Computed values

## monoclinic YbNi2F8 in #5
r2SCAN+U results
minimum Ni–F interatomic distance: 1.81 Å
minimum Yb–F interatomic distance: 2.09 Å

## monoclinic TlCaPS4 in #11
r2SCAN+rVV10 results
minimum P–S interatomic distance: 2.03 Å
minimum Ca–S interatomic distance: 2.83 Å
minimum Tl–S interatomic distance: 3.20 Å